Simulation summary

Fm-3m Ag(111) on R-3m NaLuS2(10-14), fit 3 by r2SCAN+rVV10 (remark: this method failed a lab check: work of separation) → ideal work of separation (W_sep) 0.761 J/m²
cubic PbTiO3 (110) on a tetragonal SnO2 (100) substrate by r2SCAN+rVV10 → ideal work of separation (W_sep) 1.67 J/m², shortest distance across the interface 2.02 Å, interface dipole -0.953 eV